According to optB88-vdW, HfNb2N (space group P4/nmm) has a density of states within about 0.2 eV of the Fermi energy of 0.848 states/eV per atom.
According to PBEsol, Zr$_{2}$VSi$_{2}$(100) surface (space group #127) (6.6 Å slab) has a density of states within about 0.2 eV of the Fermi energy of 0.802 states/eV per atom, a spin polarization near E$_{F}$ of -3.05 % and a largest on-site spin moment of 1.598 Bohr magnetons.
According to r²SCAN+rVV10, CaCo$_{2}$SiP(100) surface (space group #107) (5.7 Å slab) has a density of states within about 0.2 eV of the Fermi energy of 0.652 states/eV per atom.
At the LDA level, HfNb$_{2}$Si$_{2}$(100) surface (space group #127) (13.6 Å slab) shows a density of states within about 0.2 eV of the Fermi energy of 0.657 states/eV per atom.
According to r²SCAN+SOC, V$_{5}$WRu$_{4}$(110) surface (space group #123) (4.2 Å slab) (remark: doubtful) has a density of states within about 0.2 eV of the Fermi energy of 0.925 states/eV per atom.
At the HISS level, MoCu(110) surface (space group #123) (7.2 Å slab) shows a density of states within about 0.2 eV of the Fermi energy of 0.619 states/eV per atom.
According to HSE12s, La$_{9}$Ga$_{4}$(110) surface (space group #87) (8.6 Å slab) has a density of states within about 0.2 eV of the Fermi energy of 0.783 states/eV per atom.
At the LDA level, the (110) surface of C54 TiSi2 (space group Fddd) (4.1 Å film) shows a density of states within about 0.2 eV of the Fermi energy of 0.527 states/eV per atom.
According to MS0, MgCoB (space group #129) has a density of states within about 0.2 eV of the Fermi energy of 0.223 states/eV per atom.
At the PBEsol level, Ca$_{8}$Y(001) surface (space group #139) (5.4 Å slab) (remark: doubtful) shows a density of states within about 0.2 eV of the Fermi energy of 1.532 states/eV per atom.
At the HSE06 level, TiNbAl (space group #194) shows a density of states within about 0.2 eV of the Fermi energy of 0.253 states/eV per atom.
According to PBEsol, a (11-20) film of NiSn (about 14 Å thick, with Ge for the outermost Sn) has a density of states within about 0.2 eV of the Fermi energy of 0.571 states/eV per atom.